{"formula": "tin selenide", "case": "sheet, in-plane strain: +1.5%, biaxial", "xc": "PBEsol", "electron affinity [eV]": 3.6}
{"formula": "Au2Ni5FeN2", "sg": "I4/mmm", "xc": "PET-OMat-S (machine-learned potential)", "bulk modulus [GPa]": 189}
{"formula": "Co2SrBaO6", "sg": "P-6m2", "xc": "AM05", "net magnetic moment [μB/atom]": 0.2}
{"formula": "Ga3Sc2", "sg": "Immm", "case": "(100) in-plane biaxial strain of +1.5%, no out-of-plane cell relaxation", "xc": "r²SCAN", "mean distance to the nearest neighbour [Å]": 2.681, "shortest distance from Ga to its first shell of neighbours [Å]": 2.487, "longest distance from Ga to its first shell of neighbours [Å]": 2.553}
{"formula": "LuLaP2", "sg": "Imma", "xc": "MACE-MPA-0 (machine-learned potential)", "volume [Å³/atom]": 24}
{"formula": "CaPdPO6", "sg": "P312", "xc": "PBEsol", "lowest optical phonon at the zone centre (negative if imaginary) [cm⁻¹]": 188.8}
{"formula": "Cu2Rb2STe", "sg": "Amm2", "xc": "PET-MAD-S 1.6 (machine-learned potential)", "remark": "without LO-TO splitting", "highest zone-center phonon frequency [cm-1]": 401}
{"formula": "Rh5CrV2", "sg": "Imm2", "xc": "PBEsol", "formation energy [eV/atom]": -0.3}
{"formula": "Ru8Si", "sg": "I4/mmm", "case": "+2.4% uniaxial strain along [110]", "xc": "HSE06", "calculated band gap [eV]": 0.0}
{"formula": "GaAlSe3", "sg": "Pmm2", "xc": "PBEsol", "mean electron effective mass [m_e]": 0.16}
{"formula": "CdSbSe2Cl", "sg": "C2/m", "xc": "PBEsol", "mean electron effective mass [m_e]": 0.25}
{"formula": "C16H22Br6F2N2Pb", "sg": "P-1", "xc": "r2SCAN+D3(BJ)", "formation energy [eV/atom]": -0.4}